Computed values

Task: estimate the DFT-r2SCAN result for CrN (space group I4/mmm, tetragonal) (+1.2% (001) biaxial strain).
Answer: largest spin moment on one atom 2.535 μB
In experiments on unstrained CrN (phase not stated), the ordered moment is 2.36 μB (for Cr, 4.2 K, low-temperature distorted phase, neutron diffraction).

Q: What does DFT-r2SCAN give for Mg3Sb (space group Pm-3m, cubic) (remark: doubtful)?
A: The mean Fermi velocity is 8.719 10⁵ m/s.

Task: estimate the r2SCAN+D4 result for SrAg2Si2 (space group I4/mmm, tetragonal).
Answer: density of states within about 0.2 eV of the Fermi level 0.280 states/eV per atom

Task: estimate the PET-OMat-S (machine-learned potential) result for cubic LaAlO3 (space group Pm-3m) (+1.6% uniaxial strain along [111], other dimensions held).
Answer: energy relative to the unstrained cell 3.348 meV/atom and uniaxial stress, positive in tension 5.954 GPa